DFT results

Formula  Symmetry  System  experiment  Method  Result
Pt₂BaRa  P6̄m2, #187  -  -  r2SCAN meta-GGA  density ρ 9.94 g/cm^3; decomposition energy (negative if stable) 0 meV/atom; cohesive energy per atom 4.54 eV per atom; D(EF) 0.22 per eV per atom
WSnO₄  Cc, #9  -  -  r2SCAN meta-GGA  density ρ 6.33 g/cm^3; cohesive energy per atom 5.74 eV per atom
Ca₂Tl₄Cs₃Cl₁₁  Imm2, #44  -  -  r2SCAN+rVV10  density ρ 4.20 g/cm^3; cohesive energy per atom 3.53 eV per atom
Ta₂NaO₄N  Cmmm, #65  -  -  r2SCAN+rVV10  density ρ 7.75 g/cm^3; cohesive energy per atom 6.81 eV per atom
NaCuCO3  Ibca  -  -  r2SCAN+rVV10  density ρ 3.68 g/cm^3; decomposition energy (negative if stable) 25 meV/atom; cohesive energy per atom 5.04 eV per atom
SnGaSrH  P3m1, #156  -  -  r2SCAN meta-GGA  density ρ 5.20 g/cm^3; decomposition energy (negative if stable) -9 meV/atom; cohesive energy per atom 3.11 eV per atom
LuBr₂F  Immm, #71  -  -  r2SCAN meta-GGA  density ρ 5.15 g/cm^3; decomposition energy (negative if stable) 18 meV/atom; cohesive energy per atom 4.80 eV per atom
ThCePoO₆  Cm, #8  -  -  r2SCAN meta-GGA  density ρ 8.96 g/cm^3; decomposition energy (negative if stable) 37 meV/atom; cohesive energy per atom 6.20 eV per atom
SnS8F2  P1  -  -  r2SCAN meta-GGA  density ρ 2.49 g/cm^3; decomposition energy (negative if stable) 95 meV/atom; cohesive energy per atom 3.19 eV per atom
Sn4Sb3  Cmmm  -  -  r2SCAN+rVV10  density ρ 6.99 g/cm^3; decomposition energy (negative if stable) 44 meV/atom; cohesive energy per atom 3.15 eV per atom; D(EF) 0.49 per eV per atom
Pd₂Cs₃Ge₂Br  Cmcm, #63  -  -  r2SCAN+rVV10  density ρ 4.77 g/cm^3; decomposition energy (negative if stable) 100 meV/atom; cohesive energy per atom 3.31 eV per atom; D(EF) 0.28 per eV per atom
gillardite (Cu₃NiO₆H₆Cl₂)  -  -  -  r2SCAN meta-GGA  density ρ 3.76 g/cm^3; decomposition energy (negative if stable) -14 meV/atom; cohesive energy per atom 3.75 eV per atom
Li2BaGeS4  I-42m  -  density 3.303 g/cm³ (tetragonal, calculated from X-ray cell)  r2SCAN+rVV10  density ρ 3.28 g/cm^3; decomposition energy (negative if stable) -24 meV/atom; cohesive energy per atom 4.19 eV per atom
BaN₆  P2₁/m, #11  -  density 3.22 g/cm³  r2SCAN meta-GGA  density ρ 3.23 g/cm^3; decomposition energy (negative if stable) 61 meV/atom; cohesive energy per atom 4.63 eV per atom
AuSrSb  P6₃/mmc, #194  -  -  r2SCAN+rVV10  density ρ 8.12 g/cm^3; decomposition energy (negative if stable) -133 meV/atom; cohesive energy per atom 3.85 eV per atom; D(EF) 0.03 per eV per atom
Pb₂KBr₅  I4/mcm, #140  -  Pb2KBr5 (monoclinic, P21/c): density 5.619 g/cm³  r2SCAN+rVV10  density ρ 5.75 g/cm^3; decomposition energy (negative if stable) -10 meV/atom; cohesive energy per atom 3.12 eV per atom
Cu2MoS4  P-42m  -  -  r2SCAN+rVV10  density ρ 3.93 g/cm^3; cohesive energy per atom 4.31 eV per atom
SrPd2Si2  I4/mmm  -  -  r2SCAN meta-GGA  density ρ 6.40 g/cm^3; decomposition energy (negative if stable) -12 meV/atom; cohesive energy per atom 4.63 eV per atom; D(EF) 0.54 per eV per atom
Tl₆Ca₂N  P3̄m1, #164  -  -  r2SCAN+rVV10  density ρ 9.40 g/cm^3; decomposition energy (negative if stable) 15 meV/atom; cohesive energy per atom 2.97 eV per atom; D(EF) 0.27 per eV per atom
Tc  P63/mmc  no spin  Tc (hexagonal, P63/mmc): density 11.5 g/cm³ (293.15 K), cohesive energy 6.85 eV per atom  r2SCAN meta-GGA  density ρ 11.44 g/cm^3; cohesive energy per atom 6.26 eV per atom; D(EF) 0.788 per eV per atom
KAuF6  R-3  -  -  r2SCAN meta-GGA  density ρ 4.94 g/cm^3; decomposition energy (negative if stable) -108 meV/atom
RhHg₂SeF₅  Cm, #8  -  -  r2SCAN+D4  density ρ 7.42 g/cm^3; decomposition energy (negative if stable) 66 meV/atom
Mo₃B₄  Immm, #71  -  -  r2SCAN meta-GGA  density ρ 8.18 g/cm^3; decomposition energy (negative if stable) 61 meV/atom; cohesive energy per atom 6.38 eV per atom; D(EF) 0.42 per eV per atom
BaI2  Fm-3m  -  BaI2 (Pnma): density 5.15 g/cm³ (printed as specific gravity), cohesive energy 3.55 eV per atom (heats of formation)  r2SCAN+rVV10  density ρ 4.63 g/cm^3; decomposition energy (negative if stable) 34 meV/atom; cohesive energy per atom 3.77 eV per atom